Simulation summary

With r2SCAN, we obtain for ordered KCl<sub>0.2</sub>I<sub>0.8</sub> (space group Immm) a ΔE<sub>f</sub> of -1.89 eV per atom.
Calculations on VPt5 (space group Cmmm) with rev-vdW-DF2 (remark: doubtful: it includes the strain energy of another functional's geometry) yield a ΔE<sub>f</sub> of -0.35 eV per atom.
Calculations on Cr6S (space group P-31m) with r²SCAN+rVV10 yield a ΔE<sub>f</sub> of 0.58 eV per atom.
With r2SCAN, we obtain for Mg4Se3O5 (space group R3) a ΔE<sub>f</sub> of -1.46 eV per atom.